First-principles data

Within HSE06 at r2SCAN's lattice, a hydrogen–silicon defect pair (H<sub>i</sub>–Si<sub>Hf</sub>) in ordered Hf<sub>0.5</sub>Zr<sub>0.5</sub>O<sub>2</sub> (space group Pc) (polar orthorhombic phase, Hf and Zr in alternate (001) planes, charge -1, C1 symmetry, local vibrational mode: the 3rd highest of 6, a bend or wag of H across its bond to Si) is found to have a harmonic vibrational wavenumber of 946 cm-1.

Within RPBE//rev-vdW-DF2, the reaction Ni(CO)4* → Ni(CO)3* + CO* on Ni/Si-terminated NiSi(111) precovered with 2.6 H per nm² (1.16 nm² cell) (remark: an adsorbed state may be short-lived; only an estimate, as no saddle converged; the reactant is unbound in this method, so this means little) is found to have an activation energy from the adsorbed reactant of 0.03 eV.

A Cl atom (bonded to Ta; Cl-Ta 2.25 Å; one of 2 alike) of intact adsorbed TaCl5 on bare Si(100), with buckled dimers (p(2×2)) (coverage 0.85 per nm²) was studied in PBEsol ΔSCF on r2SCAN+rVV10 geometries (remark: not checked against measurements; partly dissociated, with a bond stretched by over 18%; at best metastable, as a reacted form is lower; less sure, as electrons probably drifted into a level that the hole pulls down), where its Cl 2p3/2 binding energy shift vs. Ta-bonded Cl in gaseous TaCl<sub>5</sub> (Cl–Ta bond length 2.27 Å) equals -1.67 eV.

TaCl5 adsorbed on Si0.5Ge0.5(100), with OH on each dimer's Si and H on its Ge, on alternate sides of the row (coverage 0.82 per nm², intact) was studied in r2SCAN+rVV10 (remark: not checked against measurements; one random arrangement of the alloy), where its E<sub>ads</sub> (negative for stable adsorption) equals -1.37 eV.

Within LAK on r2SCAN geometries, an O atom (bonded to 3 Ga; 3.10 Å from the defect) at an O vacancy holding one H (charge -1; as H on metal; the missing O was bonded to 3 Ga; nearest metals Ga at 1.4 Å, Ga at 1.6 Å, Ga at 2.2 Å, Ga at 3.4 Å and Zn at 3.4 Å) in amorphous Ga-Zn oxide (Ga:Zn = 2:1) (remark: such values missed their lab check; a learned potential made the glass; metals trap two of the electrons, and in HSE06 such forms are almost never as stable as charge +1) is found to have a ¹⁷O quadrupolar coupling constant C_Q of 5.68 MHz.

Within a collision-limit estimate on ωB97M-V//PBE0-D3(BJ) with Lindemann falloff, the gas-phase reaction Al(N(CH3)2)2I → Al(N(CH3)2)(CH3N)I + CH3 (remark: not checked against measurements) is found to have a log10(k<sub>max</sub> / s⁻¹) at 300 °C in 100 Pa N<sub>2</sub>, with k<sub>max</sub> an upper bound on the rate constant of -13.1.

Within ωB97M-V//ωB97X-D3(BJ), the gas-phase dissociation Ta(SiH3)Cl4⁺ (rearranged) → TaCl4⁺ + SiH3 (remark: not checked against measurements) is found to have a ΔE<sub>diss</sub>(0 K) of 1.24 eV.

the P63mc phase of ZnO incorporating 1.2×10²¹ Sb atoms per cm³ in place of 2.78% of its Zn atoms (periodic array of neutral dopants, at the undoped r2SCAN lattice, site symmetry 3m, no spin-orbit coupling) was studied in TASK on r2SCAN geometries (remark: not checked against measurements; another form is close in energy, and other methods may prefer it), where its height of the Fermi level above the conduction band bottom in the undoped crystal with the same free-electron density and a uniform neutralising background equals 1.150 eV.

Within r2SCAN+rVV10, ordinary Si–O bond in the vicinity of the interface of amorphous SiO<sub>2</sub> on amorphous InGaZnO<sub>4</sub> (0.4 Å into the amorphous InGaZnO4 from interface 1, total charge 0, reaction: Si-O + H2S → Si-SH + H-O) (remark: one path at one site in one model; not checked against measurements) is found to have an activation barrier in the forward direction of 3.63 eV, a reverse barrier of 2.21 eV and an energy of reaction (final minus initial state) of 1.42 eV.

In2O3 (Ia-3) with Ga on 3.12% of the In sites (9.5×10²⁰ cm⁻³) (periodic array of neutral dopants, site beside 6 O, at the undoped r2SCAN lattice, site symmetry -3, no spin-orbit coupling) was studied in TASK on r2SCAN geometries (remark: the same calculation in HSE06 missed its lab check; another form is close in energy, and other methods may prefer it), where its calculated E<sub>g</sub>(doped) − E<sub>g</sub>(undoped), taken between host-like band edges equals -0.031 eV.

A free-standing [110] nanowire (d = 0.46 nm) of PtAl (space group P2<sub>1</sub>3) (8 atoms per repeat, as Al4Pt4) was studied in PBEsol on rescaled r2SCAN geometries (remark: this method missed its lab check on elements' work functions; partly reconstructed from the ideal cut; counted from a Fermi level inside its gap), where its work function Φ equals 4.55 eV.

Within DFT (LDA), polar orthorhombic (Pca21) ZrO2 with La on 6.25% of the cation sites and Nb on 6.25% of the cation sites (stress-free, one quasi-random Zr28La2Nb2O64 cell, uniform polarization reversal through the tetragonal structure) (remark: not checked against measurements; probably an upper bound) is found to have a polarisation switching barrier of 22.6 meV per formula unit.

the first intermediate in the aqueous cleavage of the Ge-Ge bond of GeH2F-GeH3 (a cluster model of germanium) by HF2⁻ (3 further explicit waters, etchant at 1 mol/L, associative path; at this point: adduct) was studied in ωB97M-V/SMD//B3LYP-D4, where its Ge-Ge Wiberg bond order (bond to the leaving group) equals 0.97, its IAO charge on the central Ge atom equals 0.75 e and its partial charge on the leaving germanium from intrinsic atomic orbital analysis equals 0.24 e.

One H2 molecule in SiOCN (amorphous, 11 at% H, model formula Si<sub>40</sub>O<sub>40</sub>N<sub>18</sub>C<sub>10</sub>H<sub>14</sub>) (at one cell's lowest site, centred 2.63 Å from the nearest atom of the undisturbed glass, closest contact H to H 2.58 Å) was studied in PBE0-D3(BJ) on r2SCAN+rVV10 geometries (remark: not checked against measurements; the glass is a bond-switching model), where its E<sub>sol</sub> (vs. free gas, < 0 if bound) equals -0.16 eV.

Within ωB97M-V/SMD//B3LYP-D4, aqueous Si(OH)-O at a bridgehead of the cage Si(OSiH2O)3SiH (before any attack on the bond shown by the dash) is found to have a Si-O Wiberg bond order (bond to the leaving group) of 0.71, an IAO charge on the central Si atom of 1.95 e, a partial charge on the leaving oxygen from intrinsic atomic orbital analysis of -1.02 e, an ε<sub>HOMO</sub> of -10.723 eV and a LUMO energy (may be a diffuse state) of 0.723 eV.

Mg-Si codoped zincblende GaN with 16.7% and 16.7% of the cations replaced, respectively (stress-free, one quasi-random Ga32Mg8Si8N48 cell) was studied in DFT (LDA) (remark: not checked against measurements), where its a equals 4.431 Å.

Within optB88-vdW//rev-vdW-DF2, the reaction Ti(CH3CH(CH2)CH3)CpCl2* → TiCpCl2* + CH3CH(CH2)CH3* on Al-terminated Al3Ti(110) (remark: the same calculation in rev-vdW-DF2 missed its lab check; the saddle is mainly another motion than the bond's breaking) is found to have an activation energy from the adsorbed reactant of 0.71 eV.

The reaction OH* + tBuCOOH → O2CtBu* + H2O (tBuCOOH = pivalic acid) on amorphous HfO<sub>2</sub> with 6.7 OH per 100 Å² of surface (1.19 nm² cell, gas at 10 Pa) was studied in transition-state theory on rev-vdW-DF2//r2SCAN+rVV10 (remark: this method missed its lab check on sticking probabilities; an upper limit; no saddle was found; one patch of a glass that a learned potential made; other bonds change too; with estimated vibrations), where its log10 of the net rate per site in s⁻¹ at 150 °C, ignoring competing reactions equals 4.4, its log10 of the net rate per site in s⁻¹ at 250 °C, ignoring competing reactions equals 4.4, its log10 of the net rate per site in s⁻¹ at 350 °C, ignoring competing reactions equals 4.3 and its log10 of the net rate per site in s⁻¹ at 450 °C, ignoring competing reactions equals 4.2.

aqueous-phase [GaF<sub>4</sub>(H<sub>2</sub>O)<sub>2</sub>]− (octahedral, singlet) was studied in B3LYP-D4/C-PCM with 12 explicit outer waters, where its average bond distance r(Ga–F) equals 1.914 Å, its average Ga–OH₂ bond length equals 2.032 Å, its n<sub>HB</sub> donated to outer-shell waters equals 4 and its number of hydrogen bonds donated to the solute by outer-shell water molecules equals 7.

the 7-cation-layer rutile (P42/mnm) GeO<sub>2</sub>(001) slab in vacuum (bare) was studied in HSE06 on r2SCAN+rVV10 geometries (remark: not checked against measurements; the k-mesh can miss a band edge), where its electron affinity E<sub>vac</sub> − E<sub>C</sub> (bulk E<sub>C</sub>, avg. of both faces) equals 4.35 eV.

dissociative ionization of gaseous IrI4 into IrI3 + I⁺ + 2 e⁻ by electron impact was studied in ωB97M-V//ωB97X-D3(BJ) (remark: not checked against measurements; includes a large, rough spin-orbit shift; a ground state's spin is unsure), where its 0 K thermochemical threshold energy equals 12.01 eV.

The nitrogen interstitial (N<sub>i</sub>) in 4H-SiC (4H polytype, charge 0, spin 1/2, about Cs symmetry, nucleus: N with 1 C at 1.37 Å and 2 Si at 1.69 to 1.71 Å, part of the defect, 1.37 Å from the atom with the most spin) was studied in PBEsol on HSE06 geometries, where its isotropic hyperfine parameter A<sub>iso</sub> of ¹⁴N equals -2.28 MHz, its axial part b of the ¹⁴N hyperfine interaction (A∥ = a<sub>iso</sub> + 2b) equals 4.39 MHz, its quadrupolar coupling constant C<sub>Q</sub> for nitrogen-14 equals -3.07 MHz and its net spin within the atom's Voronoi cell equals 0.077 electrons.

Within PBE0-D3(BJ), the gas-phase reaction SiMe → Si + Me is found to have a bond dissociation enthalpy at 298 K of 293.5 kJ/mol and a ΔrS(298 K, 1 bar) of 115 J/(mol K).

the gas-phase dissociative ionization e⁻ + n-C3F7I → CF3CF2CFI + F⁺ + 2 e⁻ (parent molecule: heptafluoro-1-iodopropane) was studied in r2SCAN-D4//ωB97X-D3(BJ), where its 0 K thermochemical threshold energy equals 22.21 eV.

Within rev-vdW-DF2, SiClF<sub>3</sub>* on Si-terminated NbSi<sub>2</sub>(10-12) is found to have a d(F–Si) in the adsorbate of 1.58 Å and a d(Si–Cl) in the adsorbate of 2.01 Å.

Within hybrid DFT (HSE06), a palladium atom occupying a zinc lattice site (Pd<sub>Zn</sub>) in ZnO (net spin 2 μB at charge 0 and 1 μB at charge -1) (remark: such energies were too low in their lab check) is found to have a vertical electron photoionization energy of the defect in charge state -1 of 1.22 eV and a vertical emission energy for radiative hole capture at charge state -1 of 1.32 eV.

A Zn atom (bonded to 5 O; to 4 O without the defect; 2.41 Å from the defect) at interstitial H (charge -1; as a hydroxyl; nearest metals Zn at 2.2 Å, Zn at 2.4 Å, In at 2.8 Å, Ga at 2.9 Å and Zn at 3.1 Å) in amorphous InGaZnO4 was studied in LAK on r2SCAN geometries (remark: such values missed their lab check; a learned potential made the glass; metals trap two of the electrons, and in HSE06 such forms are almost never as stable as charge +1; includes a lasting rearrangement of the glass), where its nuclear quadrupole coupling constant C_Q of ⁶⁷Zn equals 44.0 MHz.

Within CCSD(T)//ωB97X-D3(BJ), the gas-phase dissociative ionization e⁻ + ScBr2(NH2) → ScBr(NH2) + Br⁺ + 2 e⁻ (remark: not checked against measurements) is found to have a 0 K thermochemical threshold energy of 16.43 eV.

Within RPBE on rescaled PBEsol geometries, the (3 2 -1) surface of MoSi2 (C11b structure, unreconstructed, vicinal to (110), third lowest-energy edge termination in PBEsol at midway chemical potentials, whose least coordinated atom is Mo with 5 neighbours, with 1 fewer Si atom per period than the crystal and its terraces would have) (remark: not checked against measurements) is found to have a vacuum work function of 3.67 eV.

A free-standing 1.86 nm thick (111) film of NiSi2 (space group Fm-3m) (18 atomic layers, both faces Si-terminated and cut 0.78 Å above the next Ni layer, 300 K, current along [1-21]) was studied in PBEsol on rescaled r2SCAN geometries (remark: not checked against measurements), where its ballistic conductance per width G/W at -0.2 eV relative to the Fermi level equals 10.7 G₀/nm, its ballistic conductance per width G/W at -0.1 eV relative to the Fermi level equals 12.0 G₀/nm, its ballistic conductance per width G/W at +0.1 eV relative to the Fermi level equals 13.0 G₀/nm and its ballistic conductance per width G/W at +0.2 eV relative to the Fermi level equals 13.6 G₀/nm.

m-phase Hf<sub>0.5</sub>Zr<sub>0.5</sub>O<sub>2</sub> (P21/c) containing lanthanum at 12.5% and tantalum at 12.5% of all cations (stress-free, one quasi-random Hf12Zr12La4Ta4O64 cell) was studied in DFT (r2SCAN), where its ε<sub>r</sub>^S (static, mean) equals 22.1, its minimum principal value of the static relative permittivity tensor at fixed strain equals 17.4, its intermediate principal clamped static permittivity ε^S equals 23.3 and its highest principal component of the static clamped-strain permittivity equals 25.6.

Within ωB97M-V//ωB97X-D3(BJ), gaseous Al(vinyl)2 (name: divinylaluminium) is found to have an Al-centred 3p character of the orbital holding the additional electron in the structurally relaxed anion of 40 %, an Al-centred 3s character of the orbital holding the additional electron in the structurally relaxed anion of 36 %, a C-centred 2p character of the orbital holding the additional electron in the structurally relaxed anion of 8 %, a H-centred 1s character of the orbital holding the additional electron in the structurally relaxed anion of 5 %, a C-centred 2s character of the orbital holding the additional electron in the structurally relaxed anion of 4 % and an excess-electron MO fraction outside the free atoms' occupied AO shells (optimized anion) of 6 %.